Calculations on the etch step (*O)TiF3 + H2O(g) → *OH + TiF3(OH)(g) (H2O breaking the last Ti-O back bond; once the site has reacted with 2 HF; Ti in place of the reacting Si atom; the site also has a dative bond to *OH) on α-cristobalite SiO2(101) slab terminated by 4.9 single Si–OH groups per nm² of surface (1.63 nm² surface cell) with HSE06-D3(BJ)//r2SCAN+rVV10 with a ωB97M-V cluster correction (remark: not checked against measurements) yield a reactant adsorption energy (negative if bound) of -0.56 eV, an energy of the separated products relative to the separated reactants of 0.86 eV, an energy of reaction from infinitely separated reactants to surface-bound products prior to desorption of -0.25 eV and a desorption energy of the gas-phase product of 1.12 eV. With r2SCAN+rVV10, we obtain for the etch step (*Si)3SiCl + H2O(g) → (*Si)3Si(OH) + HCl(g) (H2O replacing Cl) on Si(111), with one Cl on each top Si atom (1.15 nm² cell) (remark: not checked against measurements) a reactant adsorption energy (negative if bound) of -0.14 eV, an energy of the separated products relative to the separated reactants of 0.10 eV, an energy of reaction from infinitely separated reactants to surface-bound products prior to desorption of -0.17 eV and a desorption energy of the gas-phase product of 0.26 eV. Calculations on the reaction N-H* + GeF4 → N-GeF3* + HF (first ligand exchange) on β-Si3N4(0001) with 6.0 NH2 and 6.0 NH per nm² (1.50 nm² cell) with rev-vdW-DF2//r2SCAN+rVV10 (remark: not checked against measurements) yield a reactant adsorption energy (negative if bound) of -1.35 eV, an energy of the separated products relative to the separated reactants of -0.36 eV, a net energy change for adsorption plus surface reaction, starting from separated reactants and excluding product desorption of -0.60 eV and a desorption energy of the gas-phase product of 0.24 eV. With r2SCAN+rVV10, we obtain for the etch step (*Ge)2(*GeH)GeH + H2O(g) → (*Ge)2GeH(OH) + *GeH2 (H2O breaking the Ge-Ge dimer bond) on Ge(100)-(2×1), with one H on each dimer atom (1.28 nm² cell) (remark: not checked against measurements) a reactant adsorption energy (negative if bound) of -0.26 eV. Calculations on the etch step (*C)2CH2 + H(g) → (*C)CH3 + *C• (H• breaking the C-C back bond; once the site has reacted with 1 H2) on mono-H diamond(100)-(2×1), one H per dimer atom (1.01 nm² surface cell) with HSE06-D3(BJ)//r2SCAN+rVV10 (remark: not checked against measurements) yield an adsorption energy before reaction (negative if bound) of -0.03 eV and an energy of reaction, separated reactants to product of 0.07 eV. With RPBE//r2SCAN+rVV10, we obtain for the reaction O-H* + NbCl5 → O-NbCl4* + HCl (first ligand exchange) on hydroxylated monoclinic HfO2(-111), with 2.3 terminal OH and 2.3 bridging OH per nm² (1.31 nm² cell) (remark: not checked against measurements; includes a rearrangement of the surface; other bonds change too) a reactant adsorption energy (negative if bound) of -1.02 eV.